| formula | space group | system | theory | remark | result | measured |
|---|---|---|---|---|---|---|
| monoclinic Nb₅Pb | P2/m | - | WC | - | N(E) within ~0.4 eV of EF 0.841 states/eV per atom | - |
| Ta2Ge | I4/mcm | - | DFT-HSE06 | - | heat of formation -0.40 eV/atom | - |
| tetragonal GaAlP₂ | P4̄m2 | ε_biax = +0.5% in the (001) plane | DFT-r2SCAN | - | lowest optical-branch frequency at the BZ center (negative for an imaginary mode) 137.3 cm-1; lattice thermal conductivity at 300 K, averaged over x, y and z 51.87 W/(m·K); phonon thermal conductivity perpendicular to the c-axis at 300 K 56.05 W/(m·K); c-axis phonon thermal conductivity κph at T = 300 K 43.51 W/(m·K); mean κ_lat of the monoisotopic crystal at T = 300 K 53.45 W/(m·K) | - |
| wurtzite H₄NF | - | external pressure of 12 GPa | DFT-HSE06 | - | lattice parameter a 4.368 Å; c-axis length 5.264 Å; density ρ 1.414 g/cc; average nearest-neighbor distance 1.112 Å; distance from nitrogen to the closest atom in its first coordination shell 1.025 Å; longest N–neighbour distance in the first coordination sphere 1.029 Å | H4NF (solid, P63mc) at ambient pressure: density = 1 g/cm³ (298 K); H4NF (wurtzite, P63mc) at ambient pressure: a = 4.439, c = 7.165 Å (298 K) |
| cubic BaSrIrNiO₆ | F4̄3m | - | PBEsol+SOC | - | maximum local spin moment 1.638 Bohr magnetons; maximum on-site orbital magnetic moment (absolute value) 0.110 Bohr magnetons | - |
| rhombohedral NaGaO₂ | R3̄m | - | B3LYP | - | computed bandgap energy 2.92 eV | - |
| orthorhombic SrCuZn₂Ga | Imm2 | - | HSE12+SOC | - | N(E) within ~0.2 eV of EF 0.404 states/eV per atom | - |
| cubic MnIn₁₂ | Im3̄ | - | DFT-r2SCAN | - | lowest optical-branch frequency at the BZ center (negative for an imaginary mode) 43.99 cm-1 | - |
| Ti2Se | P63/mmc | - | PBEsol+DMFT | - | largest lasting magnetic moment of any d shell in the paramagnetic regime 0.144 Bohr magnetons; largest instantaneous d-electron local moment 1.632 Bohr magnetons; ratio of the quasiparticle effective mass to the band mass 1.218 | - |
| tetragonal ZrAgCd₂ | P4/mmm | in the unit cell of ZrAgIn₂ | DFT-r2SCAN | - | average nearest-neighbor distance 3.062 Å; mean bond length between the Cd site and its 12 nearest neighbours 3.087 Å | - |
| Sc6Lu2InS3 | C2/m | - | MACE-MPA-0 (machine-learned potential) | - | K0 62 GPa | - |
| orthorhombic In₂NP | Pmm2 | - | DFT-PBEsol | - | lowest optical-branch frequency at the BZ center (negative for an imaginary mode) 48.91 cm-1 | - |
| triclinic Au₂HPS₄ | P1 | ε_biax = +2% in the (001) plane | vdW-DF-cx | - | computed bandgap energy 2.15 eV | - |
| lithium niobate-type MgTiO₃ | - | uniaxial ε_[112̄0] = +2%, ε⊥ = 0 | TASK | - | computed bandgap energy 4.32 eV | unstrained MgTiO3 (R-3): band gap = 3.7 eV (298 K) |
| tetragonal YIn₃Sc₄Te₄ | I4mm | - | TM | - | heat of formation -0.51 eV/atom | - |
| cubic ScNbCo₄ | F4̄3m | +2% (110) biaxial strain, out-of-plane dimension fixed | DFT-PBEsol | without LO-TO splitting | highest optical phonon frequency at Γ 323 cm-1 | - |
| Hf4AuSiC2 | P-6m2 | - | DFT-HSE06 | - | average volume per atom 16.0 Å^3/atom | - |
| trigonal Zn₂Al₇ | P3̄1m | - | DFT-r2SCAN | - | average volume per atom 15.7 Å^3/atom | - |
| CdP2O6 | P-31m | - | DFT-r2SCAN | - | static relative permittivity 9.5 | - |
| tetragonal TaCuAl₂ | P4/mmm | - | DFT-PBEsol | - | N(E) within ~0.2 eV of EF 0.260 states/eV per atom; average Fermi velocity 6.387 10⁵ m/s; Voigt–Reuss–Hill shear modulus 93.30 GPa; VRH-averaged elastic modulus E 232.7 GPa; elastic constant C11 257.0 GPa; elastic constant C12 106.8 GPa | - |
| cubic CuBC₄N₄ | P4̄3m | -1.5% [001] uniaxial strain | MACE-MPA-0 (machine-learned potential) | - | strain-induced change in total energy 0.084 meV atom⁻¹; uniaxial stress (tension positive) -0.115 GPa | - |
| triclinic SnPb₃Cl₄I₄ | P1 | - | DFT-HSE06 | - | computed bandgap energy 3.09 eV | - |
| HfAl5 | Cmmm | +2% uniaxial strain along [001], other dimensions held | DFT-HSE06 | - | lowest optical-branch frequency at the BZ center (negative for an imaginary mode) 148.7 cm-1 | - |
| orthorhombic Mg₂CdSe₃ | Cmc2₁ | - | DFT-r2SCAN | - | highest zone-center phonon frequency of the computed cell 288.3 cm-1; formation energy referenced to the P63mc phases of CdSe and MgSe 1.074 meV atom⁻¹ | - |
| MgBe2SeS2 | Cc | +2.4% uniaxial strain along [001] | r2SCAN+D4 | - | average volume per atom 17.9 Å^3/atom | - |
| tetragonal Ba₂Ca₂P₂O | I4/mmm | - | mBEEF | - | average electron effective mass 0.32 m_e | - |
| monoclinic Li₃HF₂ | C2/c | - | PET-OMAD-S (machine-learned potential) | - | K0 57 GPa | - |
| monoclinic K₂ThSnSeS₃ | Pm | - | r2SCAN+D3(BJ)-ATM | doubtful: it includes the strain energy of another functional's geometry | formation energy referenced to the P2/m phases of K₂ThSnSe₄ and K₂ThSnS₄ 9.421 meV atom⁻¹ | - |
| TeBr3 | Cm | at 1.5 GPa | HSE06+D3 | - | computed lowest direct band-gap energy E_dir 2.944 eV | - |
| VNb5N6 | R32 | - | DFT-r2SCAN | - | heat of formation -1.31 eV/atom | - |
| rhombohedral MgSc₂Te₄ | R3̄m | - | rVV10 | without LO-TO splitting | highest optical phonon frequency at Γ 252 cm-1 | - |
| Sc3AlN | P63/mmc | - | DFT-HSE06 | - | elastic constant C33 211.6 GPa; elastic constant C44 35.98 GPa; isotropic Poisson ratio (VRH) 0.226; isotropic aggregate VP 7.121 km s⁻¹; S-wave velocity of the polycrystalline material 4.239 km s⁻¹; Debye characteristic temperature from elastic data 535.8 K | - |